r2SCAN run on Ti2Mn [I4/mmm] finished: net spin moment = 0.4 μB/atom
r²SCAN+rVV10 run on MgSbF₅ [P2₁/c] finished: net spin moment = 0.0 μB/atom
r2SCAN run on NiMg₃O₄ [R-3m] (remark: the magnetic order is undecided) finished: net spin moment = 0.2 μB/atom
r2SCAN run on Ga7AlP8 [F-43m] finished: net spin moment = 0.0 μB/atom
r2SCAN run on RhScGe [P-62m] finished: net spin moment = 0.0 μB/atom
r2SCAN run on ordered Hf₀.₁₂₅Ti₀.₈₇₅N [Fm-3m] finished: net spin moment = 0.0 μB/atom
r²SCANh run on TaLiO₂ [P6₃/mmc] finished: net spin moment = 0.0 μB/atom
r2SCAN run on CdAs2 [Pna21] finished: net spin moment = 0.0 μB/atom
r2SCAN run on MgSiTeO₆ [P-31c] finished: net spin moment = 0.0 μB/atom
r2SCAN run on Sc₄GeS₂ [I4/mmm] finished: net spin moment = 0.0 μB/atom
r2SCAN run on AlTaHfC [P-6m2] finished: net spin moment = 0.0 μB/atom
r2SCAN run on ZnY₃S₂ [Cmcm] finished: net spin moment = 0.0 μB/atom
r²SCAN+rVV10 run on La₇GeP₅ [C2/m] (remark: the magnetic order is undecided) finished: net spin moment = 0.1 μB/atom
HSE06+D3 run on Cd₃Te₂S [Cc] finished: net spin moment = 0.0 μB/atom
r²SCAN+D4 run on Pt₃Se₄ [R-3m] finished: net spin moment = 0.0 μB/atom
PBEsol run on Pd3P [Pnma] finished: net spin moment = 0.0 μB/atom